DFT results

compound; space group; case; method; remark; result
Hf3Zr3PtSb2; P-62m; +2% biaxial strain in the (0001) plane, other dimensions held; r²SCAN; -; "average nearest-neighbour interatomic distance 2.890 Å; d_min(Hf–first shell) 2.701 Å; maximum first-shell Hf–neighbour separation r_max 2.701 Å"
Hf2ZrSe4Te2; Cm; using the Hf2TiSe4Te2 cell parameters; r2SCAN+D3(BJ); -; "average nearest-neighbour interatomic distance 2.690 Å; avg. NN distance at the Zr site (6 neighbors) 2.743 Å"
CBr2OS; P2_1/c; using the CCl2OS cell parameters; rVV10; -; "average nearest-neighbour interatomic distance 1.674 Å; mean radius of the first coordination shell around the bromine site 2.128 Å"
Rb2AgRuF6; Fm-3m; using the Rb2KRuF6 cell parameters; r²SCAN; -; "average nearest-neighbour interatomic distance 2.296 Å; avg. NN distance at the Ag site (6 neighbors) 2.444 Å"
SrGeF; R-3m; +6.75% shear strain between [1-100] and [11-20]; HSE; -; "average nearest-neighbour interatomic distance 2.495 Å; d_min(Sr–first shell) 2.486 Å; maximum first-shell Sr–neighbour separation r_max 2.562 Å"
kyanite (Al2SiO5); P-1; -2.4% [100] uniaxial strain, lateral dimensions fixed; r²SCAN; -; "average nearest-neighbour interatomic distance 1.712 Å; d_min(O–first shell) 1.616 Å; maximum first-shell O–neighbour separation r_max 1.969 Å"
Na5NpO6; C2/m; (100) in-plane biaxial strain of +2.25%, no out-of-plane cell relaxation; r²SCAN; -; "average nearest-neighbour interatomic distance 2.180 Å; d_min(O–first shell) 2.001 Å; maximum first-shell O–neighbour separation r_max 2.051 Å"
SrLi2Au2Al2; R-3m; using the SrMg2Au2Al2 cell parameters; r²SCAN; -; "average nearest-neighbour interatomic distance 2.784 Å; avg. NN distance at the Li site (10 neighbors) 2.981 Å"
Ti2VSi3; Amm2; +1% biaxial strain in the (010) plane, other dimensions held; r²SCAN; -; "average nearest-neighbour interatomic distance 2.603 Å; d_min(V–first shell) 2.607 Å; maximum first-shell V–neighbour separation r_max 2.844 Å"
Cd3SnTe3S; Cm; on the lattice of Pb3SnTe3S; r²SCAN; -; "average nearest-neighbour interatomic distance 2.753 Å; avg. NN distance at the Cd site (6 neighbors) 3.211 Å"
Ca2Pt; R-3m; on the lattice of Ba2Pt; GGA-PBEsol; -; "average nearest-neighbour interatomic distance 2.919 Å; avg. NN distance at the Ca site (3 neighbors) 2.919 Å"
Zr3NiO; Cmcm; (010) in-plane biaxial strain of +2.25%, no out-of-plane cell relaxation; r²SCAN; -; "average nearest-neighbour interatomic distance 2.399 Å; d_min(Ni–first shell) 2.688 Å; maximum first-shell Ni–neighbour separation r_max 2.690 Å"
S; P21/c; -3.6% uniaxial strain along [001], other dimensions held; HSE06+D3; -; "average nearest-neighbour interatomic distance 2.034 Å; d_min(S–first shell) 2.030 Å; maximum first-shell S–neighbour separation r_max 2.053 Å"
RbAg3Br6; Cmmm; on the lattice of RbAg3Cl6; r²SCAN; -; "average nearest-neighbour interatomic distance 2.575 Å; mean radius of the first coordination shell around the bromine site 2.621 Å"
AgAu5In2; Pmm2; using the CoAu5In2 cell parameters; r²SCAN; -; "average nearest-neighbour interatomic distance 2.876 Å; avg. NN distance at the Ag site (12 neighbors) 2.925 Å"
MgIr2N6; Cmmm; using the MgIr2O6 cell parameters; r²SCAN; -; "average nearest-neighbour interatomic distance 1.890 Å; avg. NN distance at the N site (3 neighbors) 1.995 Å"
CsAlF4; P4/mbm; on the lattice of RbAlF4; GGA-PBEsol; -; "average nearest-neighbour interatomic distance 1.976 Å; avg. NN distance at the Cs site (8 neighbors) 2.915 Å"
BeMn3Te4; P-4m2; +2.25% [110] uniaxial strain, lateral dimensions fixed; r²SCAN; -; "average nearest-neighbour interatomic distance 2.664 Å; d_min(Mn–first shell) 2.731 Å; maximum first-shell Mn–neighbour separation r_max 2.747 Å"
wurtzite-stannite Ag2HgSnSe4; -; +3% [010] uniaxial strain, lateral dimensions fixed; r²SCAN; -; "average nearest-neighbour interatomic distance 2.611 Å; d_min(Ag–first shell) 2.663 Å; maximum first-shell Ag–neighbour separation r_max 2.716 Å"
RuI3; P6_3/mcm; +4.5% shear deformation between [0001] and [1-100]; r2SCAN+D3(BJ); -; "average nearest-neighbour interatomic distance 2.683 Å; d_min(Ru–first shell) 2.682 Å; maximum first-shell Ru–neighbour separation r_max 2.688 Å"
Hf2SnGeO8; I-4m2; +1.5% shear strain between [110] and [001]; r²SCAN; -; "average nearest-neighbour interatomic distance 1.883 Å; d_min(Ge–first shell) 1.756 Å; maximum first-shell Ge–neighbour separation r_max 1.762 Å"
Mo5Sn; Cmmm; on the lattice of Ta5Sn; r²SCAN; -; "average nearest-neighbour interatomic distance 2.823 Å; mean radius of the first coordination shell around the molybdenum site 3.046 Å"
alpha-cristobalite SiO2; P4_12_12; +2.25% shear deformation between [001] and [100]; HSE; -; "average nearest-neighbour interatomic distance 1.607 Å; d_min(Si–first shell) 1.604 Å; maximum first-shell Si–neighbour separation r_max 1.614 Å"
La2FeGaC; P4/mmm; on the lattice of Sc2FeGaC; r²SCAN; -; "average nearest-neighbour interatomic distance 2.212 Å; avg. NN distance at the La site (2 neighbors) 2.266 Å"
HoPo; I4/mmm; (001) in-plane biaxial strain of +3%, no out-of-plane cell relaxation; GGA-PBEsol; doubtful; "average nearest-neighbour interatomic distance 3.182 Å; d_min(Ho–first shell) 3.182 Å; maximum first-shell Ho–neighbour separation r_max 3.278 Å"
HgInAsSe; R3m; +1.12% shear deformation between [1-100] and [11-20]; GGA-PBEsol; -; "average nearest-neighbour interatomic distance 2.603 Å; d_min(Se–first shell) 2.632 Å; maximum first-shell Se–neighbour separation r_max 2.706 Å"
MoCu3S4; P-43m; using the MoCu3Se4 cell parameters; r²SCAN; -; "average nearest-neighbour interatomic distance 2.317 Å; avg. NN distance at the S site (4 neighbors) 2.356 Å"
Pb3Sn2HgS6; C2/m; using the Pb3Sn2HgSe6 cell parameters; GGA-PBEsol; -; "average nearest-neighbour interatomic distance 2.727 Å; avg. NN distance at the S site (6 neighbors) 2.996 Å"
BaLa5Se8; I-4; using the BaLa5S8 cell parameters; r²SCAN; -; "average nearest-neighbour interatomic distance 2.977 Å; avg. NN distance at the Se site (9 neighbors) 3.163 Å"
VCu6In; P4/mmm; using the VPd6In cell parameters; r²SCAN; -; "average nearest-neighbour interatomic distance 2.723 Å; avg. NN distance at the Cu site (12 neighbors) 2.783 Å"
VCu; P4/mmm; using the VRh cell parameters; r²SCAN; -; "average nearest-neighbour interatomic distance 2.645 Å; avg. NN distance at the Cu site (12 neighbors) 2.671 Å"
C12H16Cl2AuN4O2; P-1; (001) in-plane biaxial strain of +1.6%, no out-of-plane cell relaxation; r2SCAN+D3(BJ); -; "average nearest-neighbour interatomic distance 1.243 Å; d_min(Cl–first shell) 2.521 Å; maximum first-shell Cl–neighbour separation r_max 2.710 Å"